First-principles data

| Compound | Method | Remark | n-type Schottky barrier height [eV] | p-type Schottky barrier height [eV] |
|---|---|---|---|---|
| cubic V3Sn(100) on orthorhombic InI(010) | r2SCAN+rVV10 with HSE06 band edges | this method failed a lab check: a barrier's change between two metals on one substrate | 0.186 | 1.23 |
| Sn contact on ZnTe(001) | r2SCAN with HSE06 band edges | this method failed a lab check: a barrier's change between two contacts on one III–V crystal; this method failed a lab check: a barrier's change between two nitrides or other such compounds on Si or Ge | 1.18 | 0.778 |
| cubic YSe(100) on hexagonal InGaO3(11-20) | r2SCAN+rVV10 with HSE06 band edges | this method failed a lab check: a barrier's change between two metals on one substrate | -0.482 | 3.78 |
| I4/mmm TiAl3(001) on Cmc21 HfGeTe4(010) | r2SCAN+rVV10 with HSE06 band edges | this method failed a lab check: a barrier's change between two metals on one substrate | 0.258 | 0.394 |